First-principles data

| formula | symmetry | system | functional | remark | result |
|---|---|---|---|---|---|
| cubic Na₃SbS₄ | - | - | r2SCAN with independent particles and HSE06's gap, where absorption reaches 1 per μm | by direct transitions alone, 0.49 eV above the indirect gap | photon energy at which absorption reaches 1 per μm 3.60 eV |
| HgRb₂Cl₄ | P4/mmm, tetragonal | - | r2SCAN+rVV10 with independent particles and HSE06's gap, where absorption reaches 1 per μm | by direct transitions alone, 1.32 eV above the indirect gap | photon energy at which absorption reaches 1 per μm 4.27 eV |
| wolframite-type TaScO₄ | - | - | an independent-particle absorption spectrum (r2SCAN, shifted to HSE06's gap) | - | photon energy at which absorption reaches 1 per μm 5.90 eV; electronic permittivity by independent particles 4.34; spread of the onset of absorption between polarisations 0.11 eV; absorption coefficient at 589 nm 0.00 per μm; birefringence at 589 nm 0.088; computed height of the onset of absorption above the band gap 0.06 eV |
| gamma-PdCl₂ | - | - | an independent-particle absorption spectrum (r2SCAN+rVV10, shifted to HSE06's gap) | by direct transitions alone, 0.64 eV above the indirect gap | photon energy at which absorption reaches 1 per μm 2.73 eV |
| InZnAsTe | Pmn2₁, orthorhombic | - | r2SCAN+rVV10 with independent particles and HSE06's gap, where absorption reaches 1 per μm | - | photon energy at which absorption reaches 1 per μm 1.30 eV |
| K2CuGaP2 | Pmmn | - | r2SCAN+rVV10 with independent particles and HSE06's gap, where absorption reaches 1 per μm | by direct transitions alone, 0.08 eV above the indirect gap | photon energy at which absorption reaches 1 per μm 0.81 eV |
| Rb₂Te | P6₃/mmc, hexagonal | - | r2SCAN with independent particles and HSE06's gap, where absorption reaches 1 per μm | 0.45 eV above the gap | photon energy at which absorption reaches 1 per μm 2.63 eV |
| CaSeBr | P2₁/c, monoclinic | - | an independent-particle absorption spectrum (r2SCAN, shifted to HSE06's gap) | by direct transitions alone, 0.56 eV above the indirect gap | photon energy at which absorption reaches 1 per μm 2.08 eV |
| TlSbO₃ | R-3, rhombohedral | - | r2SCAN with independent particles and r2SCAN's gap, where absorption reaches 1 per μm | - | photon energy at which absorption reaches 1 per μm 3.04 eV |
| WSnO₃F₂ | P1, triclinic | - | r2SCAN with independent particles and HSE06's gap, where absorption reaches 1 per μm | by direct transitions alone, 0.49 eV above the indirect gap | photon energy at which absorption reaches 1 per μm 3.92 eV |
| Ruddlesden-Popper ZrBa₂S₄ | - | - | r2SCAN with independent particles and r2SCAN's gap, where absorption reaches 1 per μm | by direct transitions alone, 0.33 eV above the indirect gap | photon energy at which absorption reaches 1 per μm 1.25 eV |
| NaGaTe2 | I4/mcm | - | r2SCAN+rVV10 with independent particles and HSE06's gap, where absorption reaches 1 per μm | by direct transitions alone, 1.32 eV above the indirect gap | photon energy at which absorption reaches 1 per μm 2.18 eV |
| LiBaBS3 | P21/c | - | r2SCAN+rVV10 with independent particles and HSE06's gap, where absorption reaches 1 per μm | 0.78 eV above the gap | photon energy at which absorption reaches 1 per μm 3.83 eV |
| SnRb₃P₃S₈ | Cmcm, orthorhombic | - | r2SCAN with independent particles and HSE06's gap, where absorption reaches 1 per μm | by direct transitions alone, 0.41 eV above the indirect gap | photon energy at which absorption reaches 1 per μm 2.53 eV |
| SnCaSiS₄ | Pnma, orthorhombic | - | r2SCAN+rVV10 with independent particles and HSE06's gap, where absorption reaches 1 per μm | by direct transitions alone, 0.30 eV above the indirect gap | photon energy at which absorption reaches 1 per μm 2.81 eV |
| cristobalite-type BPO4 | I-4 | gap: HSE06, wavelength: 589, thickness: 500 | r2SCAN with independent particles and HSE06's gap, where absorption reaches 1 per μm | by direct transitions alone, 0.97 eV above the indirect gap | photon energy at which absorption reaches 1 per μm 10.48 eV |
| InLiSi₂As₄ | I-4, tetragonal | gap: HSE06, wavelength: 589, thickness: 500 | r2SCAN+rVV10 with independent particles and HSE06's gap, where absorption reaches 1 per μm | by direct transitions alone, 0.07 eV above the indirect gap | photon energy at which absorption reaches 1 per μm 1.80 eV |
| Ge2TeSe | R3m | - | r2SCAN with independent particles and G0W0's gap, where absorption reaches 1 per μm | by direct transitions alone, 0.54 eV above the indirect gap | photon energy at which absorption reaches 1 per μm 1.09 eV |
| Sr3YSbTe3 | P4/mmm | - | r2SCAN+rVV10 with independent particles and HSE06's gap, where absorption reaches 1 per μm | - | photon energy at which absorption reaches 1 per μm 0.72 eV |
| GaZnAgS₃ | Cm, monoclinic | - | r2SCAN with independent particles and r2SCAN's gap, where absorption reaches 1 per μm | by direct transitions alone, 0.51 eV above the indirect gap | photon energy at which absorption reaches 1 per μm 1.76 eV |
| Ga₂CuAgO₄ | R-3m, rhombohedral | - | r2SCAN with independent particles and HSE06's gap, where absorption reaches 1 per μm | by direct transitions alone, 2.30 eV above the indirect gap | photon energy at which absorption reaches 1 per μm 3.95 eV |
| AgLiTe₂ | Pnma, orthorhombic | - | r2SCAN+rVV10 with independent particles and HSE06's gap, where absorption reaches 1 per μm | - | photon energy at which absorption reaches 1 per μm 1.52 eV |
| GaInTe₅ | I-4, tetragonal | gap: own, wavelength: 589, thickness: 500 | r2SCAN+rVV10 with independent particles and r2SCAN+rVV10's gap, where absorption reaches 1 per μm | - | photon energy at which absorption reaches 1 per μm 1.29 eV |
| ScKO₂ | R-3m, rhombohedral | - | r2SCAN+rVV10 with independent particles and HSE06's gap, where absorption reaches 1 per μm | by direct transitions alone, 0.53 eV above the indirect gap | photon energy at which absorption reaches 1 per μm 5.90 eV |